Sn4PbGeS2Te4 [#8] was studied in PET-OMat-S (machine-learned potential) (remark: doubtful: this method may have relaxed the cell to another structure than the given one), where its Sn2GeSTe2–Sn2PbSTe2 mixing energy (P3m1 endmembers as reference) equals -0.962 meV per atom.